{"formula": "C3Cd2N6Sr", "sg": "C2/m", "xc": "TPSS", "remark": "doubtful: it includes the strain energy of another functional's geometry", "energy of mixing ΔE_mix (reference states: CdCN2 and SrCN2, both in space group R-3m) [meV per atom]": 5.131}